Simulation summary

the bond scission of adsorbed RuHCl3 that gives RuCl3* and H* on ruthenium (0001) was studied in harmonic transition-state theory on r2SCAN+rVV10//rev-vdW-DF2 (remark: the same calculation in rev-vdW-DF2 missed its lab check on barriers), where its 200 °C forward rate constant, log10(k/s⁻¹) equals 8.5, its 300 °C forward rate constant, log10(k/s⁻¹) equals 9.5, its 400 °C forward rate constant, log10(k/s⁻¹) equals 10.2 and its log10 of the backward rate constant in site⁻¹ s⁻¹ at 300 °C and unit coverages equals 11.1. the reaction MoO(NH)(OH)* + H* → MoO(NH)* + H2O* on Mo/N-terminated β-Mo2N(001) was studied in harmonic transition-state theory on rev-vdW-DF2 (remark: this method missed its lab check on barriers), where its log10(kf/s⁻¹) at 200 °C, per site at unit coverages equals -0.3, its log10(kf/s⁻¹) at 300 °C, per site at unit coverages equals 2.1, its log10(kf/s⁻¹) at 400 °C, per site at unit coverages equals 3.8 and its log10 of the backward rate constant in site⁻¹ s⁻¹ at 300 °C and unit coverages equals 8.0.